1. α-cristobalite SiO2(101) with 4.9 single silanols per nm², band of the bend of OH bonded to Si (mixed with the motion of the slab's own bonds; Si-O stretch of OH bonded to Si; 2 modes per cell) at the reacting site before the step O-H* + RuCp2 → O-Ru(C5H5)* + CpH, 1.6 nm² cell: DFT-PBEsol (remark: such values missed their lab check in r2SCAN+rVV10) intensity-weighted ⟨ν̃_harm⟩ 991 cm^-1
2. hydroxylated m-HfO2(-111) with 2.3 terminal and 2.3 bridging OH groups per nm², band of the antisymmetric C-H stretch of CH3 bonded to Si (mixed with the antisymmetric C-H stretch of CH3 bonded to N; 5 modes per cell) at the reacting site after the step O-H* + SiMe2(NMe2)2 → O-SiMe2(NMe2)* + HNMe2, supercell cross-section 1.3 nm²: DFT-PBEsol (remark: such values missed their lab check in r2SCAN+rVV10; the product may have lower forms) intensity-weighted ⟨ν̃_harm⟩ 3019 cm^-1
3. Si(001)-(2×1) slab with the remaining surface sites passivated by hydrogen, band of the umbrella of GeH3 bonded to Ge (2 modes per cell) at the reacting site after the step Ge2H6(g) → GeH3* + GeH3* (at the two atoms of one dimer (bare Ge and bare Ge)), supercell cross-section 2.4 nm²: DFT-PBEsol (remark: the product may have lower forms) intensity-weighted ⟨ν̃_harm⟩ 728 cm^-1
4. 4H-silicon carbide, fluorine at the carbon position, 4H polytype, charge 0, Cs symmetry, local vibrational mode: the only one, mainly a stretch of Si-F, in a phonon gap: RPBE at r2SCAN's lattice (remark: its lab check passed, but had no case like this) ν_harm 603 cm^-1
5. β-Si3N4(0001) surface terminated with 6.0 NH2 and 6.0 NH per nm², band of the antisymmetric N-H stretch of weakly hydrogen-bonded NH2 bonded to Si (2 modes per cell) at the reacting site before the step N-H* + SiMe3Cl → N-SiMe2Cl* + CH4, supercell cross-section 1.5 nm²: rev-vdW-DF2 (remark: such values missed their lab check in r2SCAN+rVV10) intensity-weighted ⟨ν̃_harm⟩ 3491 cm^-1
6. cubic diamond (carbon), aluminum–hydrogen defect pair (Al_C–H_i), charge 0, Cs symmetry, local vibrational mode: the 2nd highest of 2: HSE06 at r2SCAN's lattice ν_harm 2190 cm^-1
7. InGaZnO4 in P2/m, N on O's site next to interstitial H, Ga and Zn ordered in rows, charge 0, Cs symmetry, local vibrational mode: the 3rd highest of 3, a bend or wag of H across its bond to N: HSE06 at r2SCAN's lattice ν_harm 924 cm^-1
8. clean Si0.75Ge0.25(001)-2×1, band of the umbrella of SiH3 bonded to Si (one mode per cell) at the reacting site after the step SiH4(g) → SiH3* + H* (at the two atoms of one dimer (bare Si and bare Si)), supercell cross-section 2.4 nm²: r2SCAN+rVV10 (remark: the product may have lower forms) ν̃_harm 856 cm^-1, vibrational wavenumber in the harmonic approximation with hydrogen exchanged for deuterium 637 cm^-1
9. hydroxylated α-Al2O3(0001), with 15.3 bridging OH per nm², band of the O-H stretch of weakly hydrogen-bonded OH bonded to two Al (3 modes per cell) at the reacting site before the step O-H* + O-HfCl3* → (O)2HfCl2* + HCl (earlier: HfCl4 binds at O-H and loses Cl as HCl), 1.4 nm² cell: DFT-PBEsol (remark: such values missed their lab check in r2SCAN+rVV10) intensity-weighted ⟨ν̃_harm⟩ 3541 cm^-1
10. AlN(10-10) with all Al on-top sites singly occupied by NH2 and all N on-top sites by H, band of the antisymmetric deformation of CH3 bonded to N (mixed with the antisymmetric deformation of CH3 bonded to C; scissor of CH2 bonded to C and N; 7 modes per cell) at the reacting site after the step N-H* + Hf(NEtMe)4 → N-Hf(NEtMe)3* + HNEtMe, supercell cross-section 0.9 nm²: DFT-PBEsol (remark: the product may have lower forms) intensity-weighted ⟨ν̃_harm⟩ 1415 cm^-1
11. gaseous SiH2Br⁻, singlet, anion of: bromosilyl radical: ωB97X-D3(BJ) harmonic vibrational wavenumber (mode 1 of 6, in increasing order) 300 cm^-1, harmonic vibrational wavenumber (mode 2 of 6, in increasing order) 673 cm^-1, harmonic vibrational wavenumber (mode 3 of 6, in increasing order) 721 cm^-1, harmonic vibrational wavenumber (mode 4 of 6, in increasing order) 981 cm^-1, harmonic vibrational wavenumber (mode 5 of 6, in increasing order) 1966 cm^-1, harmonic vibrational wavenumber (mode 6 of 6, in increasing order) 1976 cm^-1
12. gaseous LaCl3⁻, doublet, anion of: lanthanum trichloride: ωB97X-D3(BJ) harmonic vibrational wavenumber (mode 1 of 6, in increasing order) 42 cm^-1, harmonic vibrational wavenumber (mode 2 of 6, in increasing order) 63 cm^-1, harmonic vibrational wavenumber (mode 3 of 6, in increasing order) 69 cm^-1, harmonic vibrational wavenumber (mode 4 of 6, in increasing order) 274 cm^-1, harmonic vibrational wavenumber (mode 5 of 6, in increasing order) 290 cm^-1, harmonic vibrational wavenumber (mode 6 of 6, in increasing order) 291 cm^-1
13. wurtzite GaN in P63mc, As on N's site next to interstitial H, charge +1, Cs symmetry, local vibrational mode: the 3rd highest of 4, a bend or wag of H across its bond to N: DFT-r2SCAN ν_harm 798 cm^-1, harmonic vibrational frequency (72-site supercell, single k-point) 788 cm^-1
14. 2H-tungsten disulfide in P63/mmc, chlorine–nitrogen defect pair (Cl_S–N_S), 2H polytype, at the measured lattice, charge 0, C3v symmetry, local vibrational mode: the 2nd highest of 3: DFT-HSE06 ν_harm 591 cm^-1
15. hexagonal lanthanum oxide, germanium–nitrogen defect pair (Ge_La–N_O), charge +2, at a 4-fold site of O, C1 symmetry, local vibrational mode: the highest of 3 found about its light atoms, an asymmetric O-N-Ge stretch: HSE06 at r2SCAN's lattice (remark: its lab check passed, but had no case like this; further local modes may be missing) ν_harm 857 cm^-1
16. beta-gallium oxide in C2/m, beryllium–hydrogen defect pair (Be_Ga–H_i), charge +1, at a 4-fold site of Ga, C1 symmetry, local vibrational mode: the 3rd highest of 3, mainly a stretch of O-Be: DFT-r2SCAN (remark: its lab check passed, but had no case like this; a nearby empty level may soften the modes too much; may lie within the host's longitudinal optical band) ν_harm 825 cm^-1
17. otherwise H-terminated Ge(110), band of the Si-H stretch of SiH2 bonded to C and Ge (2 modes per cell) at the reacting site after the step SiH3CH3(g) → SiH2CH3* + H* (at two bonded surface atoms (bare Ge and bare Ge)), supercell cross-section 1.4 nm²: DFT-PBEsol (remark: the product may have lower forms) intensity-weighted ⟨ν̃_harm⟩ 2117 cm^-1
18. monoclinic ZrO2 in P21/c, Si on Zr's site next to interstitial H, charge +1, C1 symmetry, local vibrational mode: the 6th highest of 6, a bend or wag of H across its bond to O: DFT-r2SCAN (remark: may lie within the host's longitudinal optical band) ν_harm 841 cm^-1, ¹⁸O-labelled mode wavenumber in the harmonic approximation (label replacing one ¹⁶O at 0.99 Å from the H of the defect) 836 cm^-1